{"formula": "O4ScU", "sg": "I4_1/amd, #141", "xc": "PBEsol", "heat of formation [eV atom⁻¹]": -3.39}
{"formula": "orthorhombic sodium borofluoride", "xc": "PBE", "heat of formation [eV atom⁻¹]": -2.95, "experiment": "formation enthalpy = -1844.7 kJ/mol, or -3.1865 eV/atom (298 K)"}
{"formula": "BiOF", "sg": "Pbcm", "xc": "r2SCAN", "heat of formation [eV atom⁻¹]": -1.95}
{"formula": "As2CdSr2", "sg": "Cmc2_1, #36", "xc": "r2SCAN+rVV10", "heat of formation [eV atom⁻¹]": -1.15}
{"formula": "CuP2Sm", "sg": "I4/mmm, #139", "xc": "PBE", "heat of formation [eV atom⁻¹]": -0.87}
{"formula": "FeNa2O3", "sg": "Cc, #9", "xc": "r2SCAN+U", "heat of formation [eV atom⁻¹]": -1.59}
{"formula": "K10O9", "sg": "C2/m, #12", "xc": "PBE", "heat of formation [eV atom⁻¹]": -1.04}
{"formula": "Br2Ra2Se", "sg": "Pnma, #62", "xc": "r2SCAN+rVV10", "heat of formation [eV atom⁻¹]": -2.34}